{"formula": "aqueous [CuF(H2O)5]²⁺", "case": "octahedral, triplet", "xc": "ωB97M-V/SMD//B3LYP-D4 with no outer waters", "Wiberg index W_Cu–F": 0.38, "smallest Cu–O(water) Wiberg bond index (WBI)": 0.18, "largest Wiberg index between copper and any aqua ligand": 0.25}
{"formula": "α-cristobalite SiO2(101) surface with 4.9 single silanol groups per nm²", "case": "gain peak (mostly the antisymmetric deformation of CH3 bonded to O) in the infrared difference spectrum (after less before, reacting groups only, field normal to the surface, 20 cm-1 line width) of the step O-H* + SiMe3(OMe) → O-SiMe2(OMe)* + CH4, 1.6 nm² cell", "xc": "r²SCAN+rVV10", "remark": "such values missed their lab check in r2SCAN+rVV10; the product may have lower forms", "harmonic vibrational wavenumber ν̃ [cm-1]": 1490}
{"formula": "Si0.5Ge0.5(100)-(2×1):Cl with one Cl per dimer atom", "case": "C atom (in C2H5Zn; bonded to 2 H, C and Zn) of reacted ZnEt2 (split into C2H5ClZn (with Cl from the slab, on Cl) and C2H5 (on Ge)), coverage 0.82 per nm²", "xc": "HSE06 ΔSCF on r²SCAN+rVV10 geometries", "remark": "not checked against measurements; one random arrangement of the alloy; other products may be lower", "C 1s chemical shift relative to C bonded to 2 H, C and Zn in gas-phase Zn(C2H5)2 [eV]": -0.21}
{"formula": "Si", "sg": "Fd-3m", "case": "O on Si's site at the 30° Shockley partial, Burgers vector 1/6⟨112⟩, line along ⟨110⟩, glide plane (111), core structure: glide set, with its core atoms paired along the line, one defect per 15.4 Å of line", "xc": "r²SCAN", "nearest-neighbor distance of O in bulk, q = 0 [Å]": 1.69, "net charge on the oxygen atom from Löwdin population analysis, for the bulk defect with total charge 0 [e]": -0.78, "relaxation volume in the bulk, charge state 0 [Å^3]": -13.0}
{"formula": "pristine Ru(0001) slab", "case": "band of the C-H stretch of CH bonded to two C and Ru (the lower in wavenumber of 2 such; 4 modes per cell) at the reacting site after the step RuCp2 → Ru(C5H5)* + C5H5*, 1.0 nm² cell", "xc": "GGA-PBEsol", "remark": "not checked against measurements; the product may have lower forms", "IR intensity per cell with the field normal to the surface [km/mol]": 0.9}
{"formula": "surface reaction SiF2_ads → SiF_ads + F_ads on tetragonal MoSi2(110) terminated by both Mo and Si atoms", "xc": "harmonic transition-state theory on rev-vdW-DF2", "remark": "this method missed its lab check on barriers", "log10 of the forward rate constant in s⁻¹ at 200 °C": 2.6, "log10 of the forward rate constant in s⁻¹ at 300 °C": 4.3, "log10 of the forward rate constant in s⁻¹ at 400 °C": 5.5, "log10 of the reverse reaction rate per site in s⁻¹ at unit coverages and 300 °C": 8.3, "log₁₀ of the surface reaction probability per collision from the gas phase at 300 °C": 0.0}
{"formula": "amorphous 10:1:1 indium-gallium-zinc oxide", "case": "In atom (bonded to 6 O at 2.09 to 2.35 Å), defect-free, quenched sample 7", "xc": "r²SCAN", "remark": "such values missed their lab check, which had only other elements; a learned potential made the glass", "indium-115 quadrupolar coupling C_Q [MHz]": 234, "EFG asymmetry parameter η": 0.71}
{"formula": "diffusion of the pair of substitutional C and a vacancy on Si sites along the Σ11 (113)[1-10] symmetric tilt grain boundary in fluorite CoSi2", "xc": "GGA-PBEsol", "remark": "not checked against measurements; a lower path may exist", "migration barrier Em, [1-10] direction [eV]": 1.84, "migration barrier Em, [33-2] direction [eV]": 2.23, "migration barrier along the easiest direction, referenced to bulk [eV]": 0.47, "migration barrier in the easiest direction minus the bulk's, plus the segregation energy [eV]": -1.69}
{"formula": "α-quartz GeO2", "case": "Mg dopant on a Ge site, net spin 1 μB at charge -1 and 0 μB at charge -2", "xc": "r²SCAN + one-dimensional multiphonon theory with HSE06 coupling", "remark": "from an extrapolated curve; other routes probably dominate; such values missed their lab check badly, and real capture can be far faster", "direct multiphonon-emission cross section for valence-band hole capture at room temperature, q = -2 [cm²]": 4.7e-20}
{"formula": "zinc-blende InAs", "case": "Fe dopant on an In site, neutral, 5 unpaired electrons", "xc": "HSE06 (partly with r²SCAN force constants) + T-matrix", "remark": "not checked against measurements; leaves out scattering by the defect's spin or reorientation", "lowest resonant phonon-scattering frequency, sharp or broad, from the scattering phase shifts [THz]": 2.0}
{"formula": "reaction Cu(hfac)(vtms)* → Cu(CF3C(O)CC(CF3)O)(vtms)* + H* on Al/Cu-terminated η2-CuAl(001) (axes b < c < a)", "case": "hfac: hexafluoroacetylacetonate, vtms: vinyltrimethylsilane, SiC5H12", "xc": "harmonic transition-state theory on optB88-vdW//rev-vdW-DF2", "remark": "the same calculation in rev-vdW-DF2 missed its lab check on barriers; the barrier may be too low, as DFT didn't follow the whole path; a much lower path may exist; it probably has a faster way to split", "log10 of the forward rate constant in s⁻¹ at 200 °C": -6.3, "log10 of the forward rate constant in s⁻¹ at 300 °C": -2.9, "log10 of the forward rate constant in s⁻¹ at 400 °C": -0.4, "log10 of the reverse reaction rate per site in s⁻¹ at unit coverages and 300 °C": 5.0, "log₁₀ of the surface reaction probability per collision from the gas phase at 300 °C": 0.0}
{"formula": "gaseous AlMe2(SMe)", "case": "name: (methanethiolato)dimethylaluminium", "xc": "binary-encounter-Bethe (BEB) theory on G0W0 levels//ωB97X-D3(BJ)", "remark": "not checked against measurements", "electron-impact TICS at 10 eV [Å²]": 0.171, "electron-impact TICS at 12 eV [Å²]": 1.15, "electron-impact TICS at 15 eV [Å²]": 3.21, "electron-impact TICS at 20 eV [Å²]": 7.44, "electron-impact TICS at 30 eV [Å²]": 13.0, "electron-impact TICS at 50 eV [Å²]": 16.7}
{"formula": "antipolar o-Hf0.5Zr0.5O2 (001) film (Pbca, freestanding, 6 cation layers thick)", "case": "indexed on a 10.0 × 5.2 × 5.1 Å cell, Hf and Zr in alternate planes, at +3% biaxial strain, bare", "xc": "r²SCAN+rVV10", "remark": "the same calculation in HSE06 missed its lab check; it may have no barrier to the lower form; only metastable; the k-mesh can miss a band edge", "bulk-referenced ionization potential on the side with the higher vacuum level [eV]": 8.31, "ionization energy (IE) from the bulk VBM to the lower of the two faces' vacuum levels [eV]": 8.15}
{"formula": "Os", "sg": "P63/mmc", "case": "Bi on Os's site", "xc": "r²SCAN", "partial charge on bismuth from Bader analysis [e]": 0.64, "local magnetic moment on Bi [μ_B]": 0, "relaxation volume ΔV_rel [Å^3]": 8.1, "shortest Bi-Os interatomic distance [Å]": 2.77}
{"formula": "SiH2I2* on Si-terminated NbSi2(10-12) precovered by N(CH3)2* at 3.9 nm⁻²", "case": "1.53 nm² cell", "xc": "optB88-vdW//rev-vdW-DF2", "remark": "the same calculation in rev-vdW-DF2 missed its lab check on clean surfaces; an adsorbed state may be short-lived; it may split as it lands; an adsorbate has partly split; it binds differently on the clean surface", "change in adsorption energy relative to the clean surface (positive = weaker binding) [eV]": 0.99}
{"formula": "TaN", "sg": "P-62m", "case": "C migration by the interstitial mechanism, at rest C takes a site of N and pushes that atom out, in the fastest direction, along [001]", "xc": "RPBE + harmonic transition-state theory on rescaled r²SCAN geometries and vibrations", "remark": "not checked against measurements; the lowest interstitial has a host atom off its site, which may take a high barrier to reach; in the undisturbed crystal it would dissolve less, bind to vacancies much more strongly and perhaps move faster; one saddle of the network is mostly a move of host atoms, with an assumed prefactor; a lower path may have been missed; most of the impurity would be trapped at vacancies, so a measured diffusivity would be lower; reaching this path from the most stable site may cost more", "log₁₀[D(100 °C)/(m² s⁻¹)]": -66.5, "log₁₀[D(400 °C)/(m² s⁻¹)]": -40.1, "log₁₀[D(800 °C)/(m² s⁻¹)]": -27.9, "activation energy for diffusion from the Arrhenius slope at 400 °C [eV]": 4.38, "log₁₀[D₀/(m² s⁻¹)] at 400 °C": -7.4}
{"formula": "otherwise hydrogen-covered (11-20) face of 4H-SiC", "case": "band of the bend of SiH bonded to three C (6 modes per cell) beside the reacting site before the step SiH4(g) → SiH3* + H* (at two bonded surface atoms (bare Si and bare C)), 1.1 nm² cell", "xc": "rev-vdW-DF2", "remark": "less sure, as it couples to atoms that were held", "intensity-weighted centroid of the harmonic frequencies [cm-1]": 771}
{"formula": "orthorhombic IrSi", "sg": "Pnma", "case": "Hf diffusing by the vacancy mechanism, on Ir's site, paired with a vacancy of Ir, axes b < a < c, rich limits set by the pure elements or spontaneous vacancies, ignoring other compounds", "xc": "PBEsol on r²SCAN geometries", "remark": "the same calculation in r2SCAN missed its lab check; diffusion in real samples may be far faster", "activation energy of diffusion with equilibrium vacancies, Ir-rich [eV]": 4.47, "activation energy of diffusion with equilibrium vacancies, Si-rich [eV]": 3.01}
{"formula": "trigonal Ni2Al3", "sg": "P-3m1", "case": "dissolved Re, rich limits set by the pure elements or spontaneous vacancies, ignoring other compounds", "xc": "PBEsol on r²SCAN geometries", "remark": "the same calculation in r2SCAN missed its lab check; this route is in doubt", "equilibrium activation energy for diffusion by the Al vacancy mechanism, relative to its most stable site (Ni-rich limit) [eV]": 3.15, "Al-rich equilibrium activation enthalpy of diffusion via V_Al, with its most stable site as the zero of energy [eV]": 5.88}
{"formula": "ferroelectric LiTaO3", "case": "Pt dopant on a Ta site", "xc": "r²SCAN with HSE06 band edges", "remark": "a further charge may be stable", "lowest thermodynamically stable charge state [e]": -3}
{"formula": "O3≡Si• dangling bond near the SiO2/Si(110) interface", "case": "4.3 Å into the amorphous SiO2 from interface 2, total charge 0, reaction: Si• + H2O → Si-OH + H", "xc": "LC-ωPBE", "remark": "one path at one site in one model; an end point may not be fully relaxed; the path dips below its start; not checked against measurements", "energy of reaction (final minus initial state) [eV]": -0.52}
{"formula": "monoclinic HfO2", "case": "vacancy–W complex (V_Hf–W_Hf), net spin 1 μB at charge +1 and 0 μB at charge 0, in a metastable form at charge 0", "xc": "HSE", "remark": "one charge is never the lowest (negative U)", "(0/+) donor level above the valence band [eV]": 1.83, "donor ionization energy (0/+) [eV]": 3.89}
{"formula": "wurtzite AlN", "sg": "P63mc", "case": "Li on Al's site next to O on N's site, charge 0, spin 1/2, about Cs symmetry, nucleus: Li with 3 N at 1.92 to 2.35 Å and 1 O at 2.03 Å, part of the defect, 2.35 Å from the atom with the most spin", "xc": "HSE", "remark": "the sign means little, as η is near 1", "⁷Li quadrupolar coupling constant CQ [MHz]": -0.34, "EFG asymmetry parameter η": 0.96}
{"formula": "GaAs (F-43m) with Sb on 1.56% of the As sites (3.4×10²⁰ cm⁻³)", "case": "periodic array of neutral dopants, at the undoped r2SCAN lattice, no spin-orbit coupling", "xc": "TASK on r²SCAN geometries", "remark": "not checked against measurements", "conduction band energy at the L point with respect to the CBM in the pristine host [eV]": 0.338, "change with doping in the height of the L valley above the conduction band edge [eV]": -0.008}
{"formula": "S on Si's site near the interface of pseudomorphic Si0.75Ge0.25 on Si(001)", "case": "2.1 Å into the Si from interface 1, at a site bonded to 4 Si, Fermi level at the VBM of Si0.75Ge0.25, against orthorhombic S8 and Si", "xc": "HSE", "remark": "one site in one model; not checked against measurements", "formation energy, charge state +2 [eV]": 0.81, "formation energy, charge state +1 [eV]": 1.02, "formation energy, charge state 0 [eV]": 1.71}
{"formula": "pristine bixbyite-type In2O3(111)", "case": "Ta atom (in Cl4Ta; bonded to 4 Cl, and to 2 O of the surface) of reacted TaCl5 (split into Cl4Ta (on In and O) and Cl (on In)), coverage 0.56 per nm²", "xc": "r²SCAN ΔSCF on r²SCAN+rVV10 geometries", "remark": "not checked against measurements; other products may be lower; less sure for a transition metal in a compound", "Ta 4f7/2 BE shift from Ta with 5 bonded Cl neighbors in TaCl5 vapor [eV]": -2.38, "initial-state term of ΔEB(Ta 4f7/2) relative to Ta attached to 5 Cl in TaCl5 gas [eV]": -1.36, "final-state contribution to the Ta 4f7/2 core-level shift relative to Ta bonded to 5 Cl in gas-phase TaCl5 [eV]": -1.02}
{"formula": "InP(110) surface carrying 1.4 adsorbed nitrogen atoms per nm², with no adsorbates beforehand", "case": "removal of one surface atom as In(g), 1.47 nm² cell", "xc": "rev-vdW-DF2//r²SCAN+rVV10", "remark": "not checked against measurements; a rebuilt layer, which a real surface needn't reach; an upper bound; this coverage is unstable against its neighbours, or a lower structure was missed", "removal energy of the most easily removed site found, with surface species providing any ligands [eV]": 2.44}
{"formula": "reaction Rh(acac)3(g) + 9 N2H4(g) → Rh(s) + 6 CO(g) + 21/2 H2(g) + 9 N2(g) + 9 CH4(g)", "case": "acac: acetylacetonate", "xc": "RPBE//rev-vdW-DF2", "remark": "this method missed its lab check, putting depositions too far uphill", "electronic energy of reaction [eV]": -6.97, "Gibbs free energy change at 200 °C for gaseous reactants and products each at 1 bar [eV]": -27.11, "Gibbs free energy change at 300 °C for gaseous reactants and products each at 1 bar [eV]": -30.47, "Gibbs free energy change at 400 °C for gaseous reactants and products each at 1 bar [eV]": -33.85}
{"formula": "F-covered GaN(0001) having three F atoms for each four uppermost Ga", "case": "reaction Ga* + F* + HBr(g) → GaBr* + HF(g) at a top Ga atom (originally bonded to 3 N and 3 F), 1.40 nm² cell", "xc": "HSE06-D3(BJ)//r²SCAN+rVV10", "remark": "not checked against measurements; the polar slab has an unscreened field", "reaction energy for uptake of the ligand [eV]": -0.94}
{"formula": "the gas-phase dissociation Ti(SiMe3)(OMe)3 → Ti(OMe)3 + SiMe3", "xc": "r²SCAN-D4//ωB97X-D3(BJ)", "remark": "not checked against measurements", "BDE at 0 K [eV]": 2.01}
{"formula": "single In atom adsorbed on Ni(111)", "xc": "r²SCAN+rVV10", "remark": "this method missed its lab check on metal adatoms", "atomic adsorption energy with respect to the isolated atom (negative means binding) [eV]": -3.414}
{"formula": "Pb2ZrTiO6", "sg": "R3m", "case": "Ca on Pb's site, on the 3a site with 9 O neighbours at a mean 2.77 Å", "xc": "HSE", "remark": "this charge state isn't settled", "minimum Ca–O interatomic distance in charge state 0 [Å]": 2.39, "displacement of Ca from the lattice site in charge state 0 [Å]": 0.27}